[HSE06 ΔSCF on r2SCAN+rVV10 geometries] β-Si3N4(10-10) (4.5 NH2/nm², 4.5 NH/nm²), surface N atom (bonded to 2 H and Si, and to In of the adsorbate; donating 2 H bonds to N; 0.1 Å above the adsorbate-free surface's top heavy atom) beside intact adsorbed InMe3, coverage 0.76 per nm² (remark: its lab check passed, but had no case like this): binding energy E_b of the nitrogen 1s level with respect to the vacuum level of the surface without adsorbates (calibrated to one measured line) = 402.45 eV, ΔBE(N 1s) vs. the substrate peak = 1.05 eV